Simulation summary

Formula & Symmetry & Theory & Formation energy per atom [eV atom⁻¹] \\
\hline
La2Zn3Al5 & P-4m2, tetragonal & r2SCAN & -0.46 \\
Y5Rh4In & P4/mmm, tetragonal & r2SCAN & -0.82 \\
Ti5Fe4Co & P4/mmm, tetragonal & r2SCAN & -0.26 \\
Ti4Ni3Pt2 & C2/m, monoclinic & r2SCAN & -0.61 \\
Ca2YAg3 & P4/mmm & r2SCAN & -0.29 \\
MnFe3Rh12 & P4/mmm, tetragonal & r2SCAN & -0.14 \\
Mg2In4Bi3 & P-1, triclinic & r2SCAN+rVV10 & -0.03 \\
K2Li2NpS4 & C2/m, monoclinic & r2SCAN & -1.68 \\